r2SCAN gives rhombohedral In2Au15Ca2 (R-3m) an ε_2^inter(3 eV) of 8.8 and an ε_2^inter(5 eV) of 4.6.

r2SCAN gives hexagonal Zn2Pt3Y (P6/mmm) a compression modulus of 165 GPa.

r2SCAN gives monoclinic Ti5HfC4 (C2/m) a C44 of 87.1 GPa, a C55 of 90.5 GPa, a C66 of 134 GPa, a C15 of -4.1 GPa, a C25 of -4.5 GPa and a C35 of -22.4 GPa.

r2SCAN+rVV10 predicts that monoclinic TbCe2Rb3S6 (C2/m) has an electron effective mass of 1.00 m₀.